{"compound": "bare Cu(111)", "system": "surface Cu atom (bonded to H and 9 Cu, and to Si of the adsorbate; 0.1 Å above the adsorbate-free surface's top heavy atom; one of 2 alike) beside the adsorbed product of the step SiH4 → SiH3* + H*, coverage 1.14 per nm²", "method": "r2SCAN+rVV10", "remark": "the product may have lower forms", "bond length Cu-H [Å]": 1.75, "shortest bond length Cu-Cu [Å]": 2.48, "longest bond length Cu-Cu [Å]": 2.59, "bond length Cu-Si (to the adsorbate) [Å]": 2.50}
{"compound": "monoclinic ZrO2", "system": "beryllium-on-zirconium substitution, each chemical potential set to the energy per atom of the pure element", "method": "rev-vdW-DF2 with HSE06 band edges", "remark": "not checked against measurements", "formation energy with Fermi level in mid gap [eV]": 5.45, "most stable charge with Fermi level in mid gap [e]": -2}
{"compound": "polar orthorhombic (Pca21) ZrO2 with Si on 6.25% of the cation sites and uncompensated vacancies on 3.12% of the O sites", "system": "stress-free, one quasi-random Zr30Si2O62 cell", "method": "LDA", "remark": "not checked against measurements", "mean static permittivity (at fixed strain)": 25.1, "mean optical permittivity": 5.90, "static permittivity along the long axis a (at fixed strain)": 20.4, "static permittivity along b (at fixed strain)": 26.6, "static permittivity along the polar axis c (at fixed strain)": 28.5}
{"compound": "Mo (110), bare", "system": "reaction Hf(NMe2)4 → C8H23HfN4* + H* (by C-H scission; Hf(NMe2)4 = tetrakis(dimethylamido)hafnium) at a full inhibitor layer of ethanol (bound by EtOH → C2H5O* + ½ H2; 5.9 per nm²), 1.54 nm² supercell, gas pressure 10 Pa", "method": "transition-state theory on optB88-vdW//r2SCAN+rVV10", "remark": "not checked against measurements; an unconfirmed saddle; with estimated vibrations", "Arrhenius activation energy of the reaction from the adsorbed state (250 °C) [eV]": 1.67, "log10 of the rate constant of the reaction from the adsorbed state in s⁻¹ (250 °C)": -7.0, "log10 of the reverse rate constant in s⁻¹ (250 °C)": 5.2, "log10 of the reaction probability per collision (250 °C)": -18.8}
{"compound": "gaseous PhPO3H2⁺", "system": "doublet, cation of: phenylphosphonic acid", "method": "ωB97X-D3(BJ)", "Hirshfeld spin population on each OH group": 0.00, "Hirshfeld spin population on the P atom": 0.00, "Hirshfeld spin population on the O atom that bears no H": 0.00, "Hirshfeld spin population on the C atom that bears no H": 0.01, "lowest Hirshfeld spin population on one CH group": 0.01, "highest Hirshfeld spin population on one CH group": 0.36}
{"compound": "the gas-phase reaction Ru(hfac)2(CO)2 + NH3 → Ru(NH2)(hfac)(CO)2 + Hhfac", "system": "hfac: hexafluoroacetylacetonato", "method": "ωB97M(2)//PBE0-D3(BJ)", "remark": "not checked against measurements", "reaction enthalpy at 298 K [kJ/mol]": 158.7}
{"compound": "amorphous SiO2 with a methylated surface, used as a model of SiOCH, having 2.8 Si-CH3 and 1.4 OH per square nanometer", "system": "reaction [C2H3O2]* + Hf(NMe2)4 → NMe2* + [C2H3O2]Hf(NMe2)3 (Hf(NMe2)4 = tetrakis(dimethylamido)hafnium) at a full inhibitor layer of acetic acid (bound by AcOH + OH* → C2H3O2* + H2O; 0.7 per nm²), 1.45 nm² supercell, gas pressure 10 Pa", "method": "transition-state theory on r2SCAN+rVV10", "remark": "not checked against measurements; a higher saddle may lie on the way; an unconfirmed saddle; one patch of a glass that a learned potential made; the slab may have a lower form; with estimated vibrations", "log10 of the prefactor of the reaction from the adsorbed state in s⁻¹ (250 °C)": 9.9, "log10 of the rate constant of the reaction from the adsorbed state in s⁻¹ (250 °C)": -0.3}
{"compound": "imidazole adsorbed on bare β-Mo2N(001)", "system": "non-dissociative adsorption, θ = 0.69 nm⁻²", "method": "rev-vdW-DF2", "remark": "the same calculation in r2SCAN+rVV10 missed its lab check; the surface is metastable, as it has a lower form", "adsorption energy (negative if bound) [eV]": -2.08}
{"compound": "HfO2 on In-terminated InP(001)", "system": "model's only In atom bonded to two P, one H and one O in the InP in a stack", "method": "PBEsol on HSE06 geometries", "remark": "atoms' shifts narrowly missed their lab check; one small model of the interface", "initial-state In 3d binding-energy shift (relative to the mean line inside the InP) [eV]": -0.16}
{"compound": "Al3Zr", "space_group": "I4/mmm", "system": "0.2 at.% excess Zr, D023 structure", "method": "r2SCAN + transition-state theory with r2SCAN vibrations", "remark": "this method missed its lab check on diffusion in compounds; a lower path may exist", "Arrhenius activation energy at 300 °C of the net-transport (not tracer) diffusivity of whole formula units (in the basal plane) [eV]": 2.35, "log10 of the net-transport (not tracer) diffusivity of whole formula units in cm²/s at 100 °C (in the basal plane)": -35.8, "log10 of the net-transport (not tracer) diffusivity of whole formula units in cm²/s at 300 °C (in the basal plane)": -24.7, "log10 of the net-transport (not tracer) diffusivity of whole formula units in cm²/s at 400 °C (in the basal plane)": -21.7, "prefactor of the net-transport (not tracer) diffusivity of whole formula units (in the basal plane) [cm²/s]": 9e-05, "activation volume of the net-transport (not tracer) diffusivity of whole formula units (in the basal plane) [atomic volumes]": 0.83}
{"compound": "amorphous InGaZnO4 with a low mass density of 4.75 g cm⁻³", "system": "O atom (neighbours Ga at 1.86 Å (which has 4 O), Ga at 1.95 Å (4 O), In at 2.05 Å (5 O)), no defects, quench #1, broadening = 1 eV, energy calibrated to expt. ZnO peak", "method": "r2SCAN with half a core hole", "remark": "such values missed their lab check; a learned potential made the glass", "onset of the O K-edge absorption (where the cross-section reaches 0.25 Mb) [eV]": 532.02, "centroid of the O K-edge absorption (over 528 to 548 eV) [eV]": 538.84, "peak energy of the O K-edge absorption (1st of 2 peaks) [eV]": 535.7, "peak energy of the O K-edge absorption (2nd of 2 peaks) [eV]": 538.3}
{"compound": "solution-phase Si–Cl scission by HF (halogen-etched silicon model cluster SiH(SiH3)2–Cl, water as solvent)", "system": "associative pathway, 3 additional explicit waters, etchant concentration 1 mol/L", "method": "DLPNO-CCSD(T)/CBS//B3LYP-D4 plus ωB97M-V/SMD solvation", "remark": "this method missed its lab check; the change with temperature is unreliable", "log10 of the Eyring rate per bond in s⁻¹ (80 °C, 1 mol/L of etchant)": 5.0}
{"compound": "monoclinic O3 W1", "space_group": "P21/c, No. 14", "system": "fluorine at an interstitial site", "method": "HSE06", "remark": "a lower state may be missing; the host's gap is unsure; this method missed its lab check", "transition level above valence band (+1/-1) [eV]": 1.77, "transition level below conduction band (+1/-1) [eV]": 1.33}
{"compound": "amorphous phase of In-Ga-Zn-O with 10:1:1 cation stoichiometry", "system": "O atom (neighbours Zn at 1.98 Å (which has 4 O), Zn at 1.99 Å (5 O), In at 2.13 Å (5 O), In at 2.14 Å (5 O)), no defects, quench #4, broadening = 1 eV, energy calibrated to expt. ZnO peak", "method": "LAK with a full core hole on r2SCAN geometries", "remark": "such values missed their lab check; a learned potential made the glass", "onset of the O K-edge absorption (where the cross-section reaches 0.25 Mb) [eV]": 531.67, "centroid of the O K-edge absorption (over 528 to 548 eV) [eV]": 538.80, "peak energy of the O K-edge absorption (1st of 3 peaks) [eV]": 534.5, "peak energy of the O K-edge absorption (2nd of 3 peaks) [eV]": 538.8, "peak energy of the O K-edge absorption (3rd of 3 peaks) [eV]": 543.3}
{"compound": "aqueous cleavage of the Si-O bond of Si(SiH3)3-OH (a cluster model of silicon) by HF with H3O⁺", "system": "3 extra explicit H2O, [preassociated etchant] = 1 M, direct route, no adduct", "method": "B3LYP-D4/C-PCM", "remark": "this method missed its lab check", "Gibbs energy rise at 25 °C (between the two points that set ωB97M-V's barrier) [kJ/mol]": 55.8}
{"compound": "N2 adsorbed on Ru(0001) precovered with 11.8 O per nm²", "system": "1.02 nm² cell", "method": "RPBE//rev-vdW-DF2", "remark": "the same calculation in rev-vdW-DF2 missed its lab check on clean surfaces", "adsorption energy (negative if bound) [eV]": 0.25, "change in adsorption energy from the clean surface (positive if weaker) [eV]": 0.55}
{"compound": "the reaction CHNH* → CNH* + H* on Si-terminated MnP-type RhSi(011) (axes b < a < c)", "method": "harmonic transition-state theory on r2SCAN+rVV10//rev-vdW-DF2", "remark": "the same calculation in rev-vdW-DF2 missed its lab check on barriers", "log10 of the forward rate constant in s⁻¹ (200 °C)": 0.1, "log10 of the forward rate constant in s⁻¹ (300 °C)": 2.4, "log10 of the forward rate constant in s⁻¹ (400 °C)": 4.0, "log10 of the backward rate constant in s⁻¹ (300 °C, per site at unit coverages)": 8.1}
{"compound": "clean TiN(100) surface", "system": "bis(ethylcyclopentadienyl)ruthenium adsorbed on a full inhibitor layer of 1,3-dimethylimidazol-2-ylidene (bound by IMe → C5H7N2* + ½ H2; 3.4 per nm²), less one molecule per cell,, in-plane cell area 1.78 nm²", "method": "r2SCAN+rVV10", "remark": "not checked against measurements", "molecular adsorption energy (negative if bound) [eV]": -0.98}
{"compound": "HfO2, polar orthorhombic Pca21 structure, O sublattice 3.12% vacant with no charge compensation", "system": "Hf32O62 supercell, zero stress", "method": "LDA", "remark": "not checked against measurements", "lattice constant a [Å]": 5.182, "lattice constant b [Å]": 4.974, "lattice constant c [Å]": 4.977}
{"compound": "atomic Cl adsorbed on Al-terminated θ-CuAl2(001) precovered with 13.7 O per nm²", "system": "slab cell with a surface area of 1.46 nm²", "method": "RPBE//rev-vdW-DF2", "remark": "the same calculation in rev-vdW-DF2 missed its lab check on clean surfaces; the surface itself rearranges; the layer rearranges into a lower form than its reference; the layer has a lower arrangement that the search missed; may include a further rebuilding of the surface", "adsorption energy (negative if bound) [eV]": -4.18, "change in adsorption energy from the clean surface (positive if weaker) [eV]": -0.60}
{"compound": "gas-phase oxidative addition WCp2 + CH3OH → WH(CH3O)Cp2", "method": "PW6B95-D3(BJ)//ωB97X-D3(BJ)", "remark": "the same calculation in ωB97M-V missed its lab check on activation energies; strong spin-orbit coupling is left out", "activation enthalpy at 298 K (from separated reactants, triplet path) [kJ/mol]": 100.0}
{"compound": "α-AlF3 (11-20)", "system": "reaction Al(CH3)2* + F* → Al vacancy + AlF(CH3)2(g) at a top Al atom (originally bonded to 5 F), 1.39 nm² slab cell", "method": "rev-vdW-DF2//r2SCAN+rVV10", "remark": "not checked against measurements; a state may be metastable", "desorption energy of the etch product [eV]": 2.16}
{"compound": "substitutional Ge on an In site near the amorphous Al2O3/amorphous In3GaZn2O8 interface", "system": "distance from interface 1 into the amorphous In3GaZn2O8: 2.3 Å", "method": "r2SCAN", "remark": "one site in one model; shallow levels aren't counted", "stable charge across the gap of amorphous In3GaZn2O8 [e]": 1}
{"compound": "oxygen vacancy in TiN(001)/amorphous SiO2/TiN(001) capacitor stack with 1.7 nm⁻² of additional oxygen", "system": "1.9 Å from the outermost electrode layer at interface 2, site with 1 Si + 1 Ti nearest neighbours, areal density 8.6×10¹³ cm⁻²", "method": "PBEsol", "remark": "one site in one model", "number of Bader electrons that the electrode gains from the defect": 0.17}
{"compound": "the gas-phase dissociative ionization e⁻ + SiH3(OMe) → SiH2(OMe) + H⁺ + 2 e⁻", "method": "CCSD(T)//ωB97X-D3(BJ)", "remark": "not checked against measurements", "thermochemical threshold energy at 0 K [eV]": 17.54}
{"compound": "Y-substituted Al0.67Sc0.33N in the layered hexagonal phase, kept flat, with Y at 8.33% cation-site occupancy", "system": "lattice-matched in plane to wurtzite (0001), biaxially strained by +1%, one SQS supercell (Al28Sc16Y4N48)", "method": "r2SCAN+rVV10", "remark": "not checked against measurements", "lattice constant a [Å]": 3.360, "lattice constant c [Å]": 4.524}
{"compound": "beta-Si3N4", "system": "bismuth-on-silicon substitution, M_tot = 0 μ_B at q = +1, M_tot = 1 μ_B at q = 0", "method": "DD-r2SCAN", "remark": "one charge is never the lowest (negative U); such values missed their lab check", "relaxation energy (charge +1, from the geometry of charge 0) [eV]": 0.90, "Huang Rhys factor (charge +1, from the geometry of charge 0)": 13, "effective phonon energy (charge +1, along the +1/0 configuration coordinate) [meV]": 62, "relaxation energy (charge 0, from the geometry of charge +1) [eV]": 0.95, "Huang Rhys factor (charge 0, from the geometry of charge +1)": 14, "effective phonon energy (charge 0, along the +1/0 configuration coordinate) [meV]": 59}
{"compound": "a-SiCN:H with 21 at.% H (modeled as Si46N32C26H28)", "system": "reaction Si-H + NH3 → Si-NH2 + H2 of one molecule with one Si-H bond, for a single site chosen for its low-energy transition state, bond length 1.49 Å, the Si under attack bound to 1 H and 3 N and the departing H to 1 Si", "method": "transition-state theory on r2SCAN+rVV10", "remark": "not checked against measurements; the glass is a bond-switching model; other bonds change too; the highest of 2 saddles; no tunnelling or back reaction", "log10 of the prefactor in s⁻¹ (including the zero-point term, 25 °C)": 13.4, "log10 of the prefactor in s⁻¹ (including the zero-point term, 400 °C)": 12.2, "log10 of the prefactor in s⁻¹ (including the zero-point term, 900 °C)": 11.8}
{"compound": "short-circuited metal-ferroelectric-metal capacitor with (001)-oriented Pca21 ZrO2 and RuAl(110) electrodes", "system": "8-cation-layer monodomain film, abrupt interfaces, CsCl-type RuAl electrodes strained to match, cubic fluorite as the polarization reference", "method": "PBEsol on r2SCAN+rVV10 geometries", "remark": "not checked against measurements", "out-of-plane electric field in the film (negative if it opposes the polarization) [MV/cm]": 1.0}
{"compound": "gaseous AlH(nPr)", "system": "name: hydrido(propyl)aluminium", "method": "ωB97M-V//ωB97X-D3(BJ)", "adiabatic ionization energy [eV]": 6.08}
{"compound": "amorphous Al2O3 with 7.2 F/nm²", "system": "ligand transfer F* + Hacac → acac* + HF, which hands acac to a top Al atom (originally bonded to 2 O and 2 F), 1.11 nm² slab cell", "method": "HSE06-D3(BJ)//r2SCAN+rVV10", "remark": "not checked against measurements; one patch of a glass that a learned potential made; the surface is metastable, as it has a lower form", "adsorption energy before reaction (negative if bound) [eV]": -1.71, "reaction energy (from the separated reactants to the separated products) [eV]": -0.62, "reaction energy (from the separated reactants to the adsorbed products, before desorption) [eV]": -0.45, "desorption energy of the gaseous product [eV]": -0.17, "reaction energy (from the separated reactants to the separated products, in the surface's lowest form found) [eV]": -0.76}
{"compound": "gas-phase ion-pair formation e⁻ + NbO(OMe)3 → NbO(OMe)2⁺ + OCH3⁻ + e⁻", "method": "PBE0-D3(BJ)//ωB97X-D3(BJ)", "remark": "not checked against measurements", "thermochemical threshold energy at 0 K [eV]": 10.15}